At the DFT-HSE06 level, Mn on Ga's site next to interstitial Be in wurtzite GaN (P63mc) (charge +1, spin 5/2, about Cs symmetry, nucleus: Mn with 4 N at 1.97 to 2.18 Å and 1 Be at 2.28 Å, part of the defect and with the most spin) (remark: not checked against measurements; the sign means little, as η is near 1) shows a quadrupole coupling eQVzz/h of ⁵⁵Mn of -74.3 MHz and a field-gradient asymmetry η of 0.99.